SnGe2SeTe2 in Imm2 (+2.4% biaxial strain in the (001) plane) was studied in MACE-MPA-0 (machine-learned potential), where its volume equals 29 Å³/atom.